LDA predicts that wurtzite ZnO alloyed with Na and Sc at 4.17% and 4.17% of the cation sites, respectively (zero stress, single Zn<sub>44</sub>Na<sub>2</sub>Sc<sub>2</sub>O<sub>48</sub> SQS, monodomain state) (remark: not checked against measurements) has an elastic constant C11 of 210 GPa, an elastic constant C12 of 133 GPa, an elastic constant C13 of 119 GPa, an elastic constant C33 of 209 GPa and an elastic constant C44 of 36 GPa.